According to r2SCAN, Si at the coincidence interface of Ru(0001) with Si-terminated 3C-SiC(111) (1 solute per 0.76 nm², 4:3 surface unit cell match, twist angle 30°, SiC strain 1.4% and 1.4%) (remark: this method missed its lab check; an idealized interface, with no sites tried inside the SiC; includes a transfer of charge that parted faces wouldn't have) has a Rice-Wang embrittlement energy per solute atom, signed negative for embrittlers and positive for cohesion enhancers, solute ending up on the SiC fracture surface of 0.09 eV and a change in work of separation per unit area, solute on the SiC fracture surface of 0.02 J/m2.

At the harmonic transition-state theory on optB88-vdW//rev-vdW-DF2 level, the reaction MoCp(NH)* → MoCpN* + H* on Mo/N-terminated β-Mo2N(001) (remark: the same calculation in rev-vdW-DF2 missed its lab check on barriers) shows a log10(k<sub>f</sub>/s⁻¹) at 200 °C of 1.5, a log10(k<sub>f</sub>/s⁻¹) at 300 °C of 3.6, a log10(k<sub>f</sub>/s⁻¹) at 400 °C of 5.1 and a log10 of the reverse rate constant in s⁻¹ at 300 °C, per site at unit coverages of 6.0.

At the r2SCAN+rVV10//rev-vdW-DF2 level, the surface reaction CH<sub>3</sub>CH<sub>2</sub>CH<sub>2</sub>_ads → CH<sub>3</sub>CHCH<sub>2</sub>_ads + H_ads on single-crystal Ir(211) (remark: the same calculation in rev-vdW-DF2 missed its lab check) shows an activation energy (E<sub>a</sub>) relative to the adsorbed reactant state of 0.16 eV.

According to LAK ΔSCF on r2SCAN geometries, the metal atom (of those within 4 Å) whose 1s level changes most at an O vacancy (charge +2) in amorphous In-Zn oxide (In:Zn = 2:1) (remark: not checked against measurements; a learned potential made the glass; some sites include a lasting rearrangement of the glass) has a 1σ spread of the In 3d core-level binding-energy shift over 5 sites where that atom is In of 0.11 eV.

At the rev-vdW-DF2//r2SCAN+rVV10 level, the reaction O-Zr(NMe2)3* → O-Zr(NMe2)(NMeCH2)* + HNMe2 (hydrogen transfer between ligands; following O-H* + Zr(NMe2)4 → O-Zr(NMe2)3* + HNMe2; the grafted Zr is bonded to one O and one OH of the surface) on α-cristobalite SiO2(101) with 4.9 single silanols per nm² (1.63 nm² cell) (remark: not checked against measurements; other bonds change too) shows a net reaction energy to the desorbed, separated products of 0.94 eV, a ΔE<sub>r</sub> to the adsorbed product state, prior to desorption of 0.32 eV and an energy of desorption of the gaseous product of 0.62 eV.

At the harmonic transition-state theory on optB88-vdW//rev-vdW-DF2 level, the reaction CHC(O)CF2O* → CHC(O)CFO* + F* on Cu(111) (remark: the same calculation in rev-vdW-DF2 missed its lab check on barriers) shows a log10(k<sub>f</sub>/s⁻¹) at 200 °C of 11.6, a log10(k<sub>f</sub>/s⁻¹) at 300 °C of 11.8, a log10(k<sub>f</sub>/s⁻¹) at 400 °C of 11.9 and a log10 of the reverse rate constant in s⁻¹ at 300 °C, per site at unit coverages of 5.4.

According to TASK on r2SCAN geometries, cerium-doped R3m InGaZnO<sub>4</sub> with a dopant concentration of 3.1×10²¹ cm⁻³ (25% of the gallium sites) (crystal with separate Ga and Zn layers, neutral dopants in a periodic supercell, undoped r2SCAN lattice parameters, without SOC) (remark: the same calculation in HSE06 missed its lab check; dopant states pin the Fermi level, so the carrier count is an estimate) has a theoretical doping-induced change in the separation of the host-like conduction and valence band edges of 0.029 eV.

At the r2SCAN+rVV10 level, a 5-atom Rh cluster on monolayer h-BN (lowest heaped or upright form) shows a shortest Rh-Rh bond length in the cluster of 2.31 angstrom, a shortest bond length to surface N of 2.23 angstrom, a total Bader charge of the cluster of 0.19 e, a sum of the Hirshfeld spin moments of the cluster atoms of 4.9 μ_B and an adhesion energy from a single-point free-cluster reference at the supported geometry (positive if bound) of 2.22 eV.